Calculated properties

low-density non-crystalline InGaZnO4 (mass density 5.53 g/cm³), O atom (bonded to 2 In and 2 Zn; 2.90 Å from the defect) at interstitial H (charge +1; as a hydroxyl; nearest metals Ga at 2.4 Å, In at 2.7 Å, Ga at 2.8 Å, Zn at 2.9 Å and Ga at 2.9 Å) by HSE06 on r2SCAN geometries (remark: such values missed their lab check; a learned potential made the glass) -> ¹⁷O quadrupolar coupling constant C_Q -4.40 MHz